Simulation summary

Calculations on HfAsTe in Immm, No. 71 with r2SCAN+D4 yield an energy of formation of -0.92 eV/atom.